Task: estimate the optB86b-vdW result for a parallel bilayer of InSe in AbbA BccB stacking (at +1% biaxial strain, sites lettered from the bottom, anions in capitals) (remark: not checked against measurements).
Answer: electrostatic potential difference (vacuum above minus vacuum below) -4.5 mV, interlayer shear frequency ω_S in the rigid-layer model 13.6 cm-1, interlayer breathing mode of rigid layers 23.6 cm-1 and interlayer electrostatic potential difference (top minus bottom, averaged over each layer's atoms) -5.3 mV

Q: What does HISS give for a sulfur dopant on an oxygen site (S_O) in m-ZrO₂ (at the O site with 3 Zr neighbors (average distance 2.09 Å), spin moment 0 μB in the +2 charge state and 1 μB in the +1 charge state) (remark: it has rearranged away from the named sites; a lower electronic state was found; one charge is never the lowest (negative U); the host also self-traps holes; such values missed their lab check)?
A: The vertical emission energy for recombination of a valence band hole with the defect in charge state +1 is 0.57 eV and the Franck-Condon photoionization energy for hole release from charge +2 is 5.49 eV.